With HSE06, we obtain for F on O's site next to Hf on Si's site in alpha-quartz SiO2 (space group P3221) (net spin 0 μB at charge +1 and 1 μB at charge 0, in a metastable form at charge 0) (remark: it has rearranged away from the named sites; one charge is never the lowest (negative U)) a mass-weighted structural difference ΔQ = (Σ m$_i$ ΔR_i²)^½ between charge states +1 and 0 of 10.56 amu^½ Å and a largest shift in atomic position between the relaxed +1 and 0 charge states of 0.69 Å.
Calculations on solid C6H12BNO3 (SMILES C1C[N+]23CCO[B-]2(O1)OCC3) (molecular crystal, space group Pca21, 4 formula units per primitive cell) with r²SCAN+rVV10//rev-vdW-DF2 (remark: the same calculation in rev-vdW-DF2 missed its lab check on differences between like compounds; melting and decomposition are ignored; the molecule's bonding changes as it leaves the crystal) yield a log₁₀(P$_{sat}$/Pa) at 25 °C of -6.3, a log₁₀(P$_{sat}$/Pa) at 150 °C of 0.0, a log₁₀(P$_{sat}$/Pa) at 200 °C of 1.6, a log₁₀(P$_{sat}$/Pa) at 250 °C of 2.9 and an equilibrium sublimation temperature at p = 1 Torr of 492 K.